Simulation summary

Ru1 Sc2 Zn3 (11-23) [R-3m]
functional: r2SCAN
specific surface energy: 1.55 J m-2

Ga1 Nb1 Ni2 (20-23) [P63/mmc]
functional: r2SCAN
specific surface energy: 2.49 J m-2

As1 Fe1 Ta1 (013) [Pnma]
functional: r2SCAN
specific surface energy: 1.48 J m-2

Br2 Ge1 Sr3 (105) [Immm]
functional: r2SCAN
specific surface energy: 0.33 J m-2

Ca3 Cu4 Zn4 (010) [Immm]
functional: r2SCAN
remark: perhaps lowered by a distortion
specific surface energy: 0.83 J m-2

Al4 B6 O15 (3-1-21) [R3]
functional: r2SCAN
specific surface energy: 1.05 J m-2

Bi1 Ga1 Sn2 (01-12) [R3m]
functional: r2SCAN
specific surface energy: 0.53 J m-2

Ba1 Ga2 Rh3 (21-30) [P6/mmm]
functional: r2SCAN
remark: perhaps lowered by a distortion
specific surface energy: 1.41 J m-2

Cu2 Ga2 S1 Se3 (20-1) [C2]
functional: r2SCAN+rVV10
specific surface energy: 0.64 J m-2

Mg(N3)2 [Fddd], (115) surface
functional: r2SCAN
specific surface energy: 0.08 J m-2

Co1 Ru3 Si4 Y2 (103) [P-4m2], NM calculation
functional: r2SCAN
specific surface energy: 1.84 J m-2

Hg1 Mg1 S4 Zn2 (110) [I-42m]
functional: r2SCAN+rVV10
specific surface energy: 0.62 J m-2

Fe2 Sc2 Te5 (041) [Cmc21]
functional: r2SCAN
specific surface energy: 0.27 J m-2

chalcopyrite MgSiP2 (103) [I-42d]
functional: r2SCAN
specific surface energy: 1.03 J m-2

ScNi4In [F-43m], (111) surface, no spin
functional: r2SCAN+rVV10
specific surface energy: 2.15 J m-2

As1 Se2 (21-2) [P21]
functional: r2SCAN+rVV10
specific surface energy: 0.24 J m-2

NaNiIO6 [P312], (0001) surface, no spin
functional: r2SCAN
specific surface energy: 1.74 J m-2

Bi3 In3 Y10 (10-12) [P-62m]
functional: r2SCAN+rVV10
specific surface energy: 1.13 J m-2

KTaO3 [Pm-3m], (100) surface
functional: r2SCAN
specific surface energy: 0.91 J m-2

B2 Fe1 (110) [Pnma], NM calculation
functional: r2SCAN
specific surface energy: 2.97 J m-2

YAlC [Cmcm], (021) surface
functional: r2SCAN+rVV10
specific surface energy: 1.74 J m-2

Ir1 Te1 Y4 (103) [Pnma]
functional: r2SCAN
specific surface energy: 0.83 J m-2

K2 O25 Ti12 (001) [P1]
functional: r2SCAN
specific surface energy: 0.67 J m-2

Cd2 Rh1 Sr1 (010) [Cmcm]
functional: r2SCAN
specific surface energy: 0.66 J m-2